* MnCdV2O7 (space group C2): LDA (remark: doubtful: it includes the strain energy of another functional's geometry) Mn₂V₂O₇–Cd₂V₂O₇ mixing energy (C2/m endmembers as reference) 8.340 meV atom⁻¹